First-principles data

compound & system & theory & remark & result \\
\hline
near-interfacial C_i defect in the Al$_2$O$_3$-on-4H-SiC(0001) structure & 1.7 Å from the C-face 4H-SiC (000$\bar{1}$) interface (interface 2) into the amorphous Al$_2$O$_3$, (1 Al + 2 O) bonded at q = 0, (2 Al + 1 O) bonded at q = -4 & TASK & one site in one model; a metastable level in HSE06; includes a wider rearrangement of the stack; involves a charge that breaks a bond of the interface's own; the defect moves or rebonds away from this site; not converged with the cell's size; the same calculation in HSE06 missed its lab check & transition level above valence band of 4H-SiC (-2/-3) 2.22 eV; transition level above valence band of 4H-SiC (-3/-4) 1.89 eV \\
Si–O bond cleavage in Si(OSiH$_3$)F$_2$-OSiH$_3$ (a cluster model of SiO$_2$) by HF$_2$⁻ in aqueous solution & plus 2 explicit H2O, etchant conc. 1 M, proceeding associatively & PBE0-D3(BJ)/SMD//B3LYP-D4 & this method missed its lab check; in ωB97M-V/SMD it lies below a neighboring minimum, so is no barrier from that side & Gibbs energy of the third transition state relative to the separated reactants (H transfer, 25 °C) 26.6 kJ/mol \\